Q: What does HSE06 give for a Ga vacancy with added H near the interface of amorphous SiO2 on amorphous InGaZnO4 (model 2) (distance from interface 1 into the amorphous InGaZnO4: 2.4 Å) (remark: one site in one model; shallow levels aren't counted; the defect moves or rebonds away from this site; includes a wider rearrangement of the stack)?
A: The equilibrium trap charge state with EF at Ev of a-InGaZnO4 is 2 e and the equilibrium defect charge in the n-type limit, EF = EC of amorphous InGaZnO4 is -2 e.

Q: What does TASK give for Ga-site Hf with added H close to the a-Al2O3/a-InGaZnO4 interface (distance from interface 1 into the amorphous InGaZnO4: 3.8 Å) (remark: one site in one model; shallow levels aren't counted; includes a wider rearrangement of the stack)?
A: The equilibrium trap charge state with EF at Ev of a-InGaZnO4 is 2 e and the equilibrium defect charge in the n-type limit, EF = EC of amorphous InGaZnO4 is 0.00 e.